First-principles data

DFT-HSE06 predicts that La_Ca (12-fold site) in Pd9Ca3B2Ge (space group P-3) (1 in 9) has a ΔE_sub of -0.50 eV.
mBEEF gives Ge_Hf^{×} in HfGeO4 (space group P21212) (24-atom cell, from the pure elements) (remark: doubtful: it includes the strain energy of another functional's geometry) a defect formation energy of 6.15 eV.
DFT-HSE06 gives Ge_Al in AlNbZrC (space group P-3m1) (1 in 8) a D(E) averaged from about 0.4 eV below to about 0.4 eV above E_F of 0.289 states/eV per atom.
DFT-HSE06 gives the (100) facet of SnGaCu2La (space group P4/nmm) (4.4 Å film) (remark: doubtful: the cells may differ in a second way, such as a distortion that only some of them made, so their differences needn't come from the stated change) an E_vac − E_F of 4.13 eV.
r2SCAN+D3(BJ) predicts that the (100) facet of SnCuAg2Se4 (space group I-42m) (8.5 Å film) has a D(E) averaged from about 0.2 eV below to about 0.2 eV above E_F of 0.447 states/eV per atom.
DFT (LDA) gives the (111) facet of Cu3Au-type Mn3Sb (6.5 Å film) a net magnetic moment μ of 2.23 μB per atom.
DFT-HSE06 predicts that Si_Nb^{×} in NbSi4C5 (space group I-4m2) (50-atom cell) (remark: doubtful: the cells may differ in a second way, such as a distortion that only some of them made, so their differences needn't come from the stated change) has a D(E) averaged from about 0.4 eV below to about 0.4 eV above E_F of 0.094 states/eV per atom.
DD-r2SCANH gives Al_Tl in Tl2PdBr2Cl4 (space group I4/mmm) (1 in 8) (remark: doubtful) a theoretical maximum gap around the Fermi energy of 1.210 eV.
HSE06+D3(BJ) predicts that Ti2Pt2S6TeSe (space group P1) has a theoretical electronic band gap of 0.63 eV.
DFT-HSE06 gives Pd2HfMg (space group Cmmm) a D(E) averaged from about 0.4 eV below to about 0.4 eV above E_F of 0.440 states/eV per atom.
DFT-PBEsol predicts that the (100) facet of PtBaGe3 (space group I4mm) (9.1 Å film) (remark: doubtful) has a D(E) averaged from about 0.2 eV below to about 0.2 eV above E_F of 0.406 states/eV per atom.
DFT-HSE06 predicts that Au substituting for Ag (site 2 of 3) in Ca4MgAg3 (space group P4/mmm) (1 in 12) has a ΔE_sub of -0.85 eV.
HSE12 gives the (110) facet of HgPd (space group P213) (11.0 Å film) a D(E) averaged from about 0.2 eV below to about 0.2 eV above E_F of 0.266 states/eV per atom.
DFT-PBEsol gives Rh substituting for Mo in Mo (space group Im-3m) (1 in 32) a ΔE_sub of 0.47 eV.
DFT-HSE06 gives a neutral vanadium-on-tantalum antisite defect in Ta2NbV2C5 (space group R-3m) (40-atom cell, from the pure elements) (remark: doubtful: it includes the strain energy of another functional's geometry) a defect formation energy of 0.41 eV.
DD-r2SCANH predicts that V_O^{×} (site 1 of 2) in SiO2 (space group Im-3m) (24-atom cell) has a theoretical maximum gap around the Fermi energy of 9.969 eV and a theoretical occupied-unoccupied gap of 9.969 eV. In experiments on undoped SiO2 (amorphous, fused silica), the band gap is 8.9 eV.
DFT-HSE06 predicts that the (110) facet of W2Ca2N5 (space group C2/m) (14.0 Å film) has an ionization potential of 1.89 eV.
rMS-RPBEl gives the (001) facet of Ru2SrGe2 (space group Fddd) (9.7 Å film) (remark: doubtful: it includes the strain energy of another functional's geometry) a γ_surf of 2.06 J/m2.
HSEsol predicts that a (11-20) film of PdAuCuSn2 (about 9 Å thick (on the ordered crystal's own axes)) has a theoretical electronic band gap of 0.00 eV.
DFT-r2SCAN gives the (010) surface of Co7Ga3 (space group C2/m) (8.1 Å film) an average nearest-neighbor distance of 2.409 Å, a film thickness (nucleus to nucleus) of 6.345 Å and a shortest interatomic distance of 2.351 Å.
vdW-DF-cx predicts that the (0001) facet of NiGeO3 (space group R-3) (18.2 Å film) has a net magnetic moment μ of 0.40 μB per atom.
BLYP gives a neutral vanadium-on-scandium antisite defect in VScO4 (space group P2/c) (48-atom cell) a net spin magnetic moment per cell of 2 μB and a largest on-site spin moment of 1.575 μB.
r2SCAN+rVV10 predicts that a neutral B-on-Co antisite in La2Rh3Co2B4 (space group Fmmm) (33-atom cell, from the pure elements) has a defect formation energy of 1.57 eV.
MS-B86bl gives Cr_V in V2TiSi6 (space group C222) (1 in 8) a D(E) averaged from about 0.4 eV below to about 0.4 eV above E_F of 0.370 states/eV per atom.